Q: What does B2GP-PLYP-D3(BJ)//ωB97X-D3(BJ) give for the gas-phase dissociative electron attachment e⁻ + InHBr2 → InBr2⁻ + H (remark: not checked against measurements)?
A: The thermochemical threshold energy at 0 K is -0.68 eV.

Q: What does PBEsol with a finer k-mesh on r2SCAN+rVV10 geometries give for a shorted capacitor of tetragonal (P4mm) KNbO3 (001) between Ag(001) electrodes (17 cation planes thick, ending in NbO2, fcc Ag strained to fit the film, abrupt single-domain model, polarity named as it started) (remark: the same calculation in HSE06 missed its lab check; the film lost most of its polarization as it relaxed; sensitive to the k-mesh; carriers spilled into the film in r2SCAN+rVV10, so barriers and fields reflect a pinned band edge, not the interface; rough, as the potential in the film isn't linear)?
A: The electron barrier (interface that the polarization points away from) is -0.41 eV, the electron barrier (interface that the polarization points toward) is -0.43 eV, the hole barrier (interface that the polarization points away from) is 1.93 eV and the hole barrier (interface that the polarization points toward) is 1.94 eV.